We ran r2SCAN+rVV10 on MeOH adsorbed on Ge(100)-(2×1), with one H on each dimer atom (not dissociated, surface concentration 0.78E14 cm-2) and found that its smallest interatomic distance between non-bonded adsorbate O and surface Ge atoms is 3.24 Å, its largest change in carbon-hydrogen bond length on adsorption is -0.007 Å, its largest change in carbon-oxygen bond length on adsorption is 0.004 Å and its largest change in oxygen-hydrogen bond length on adsorption is 0.003 Å.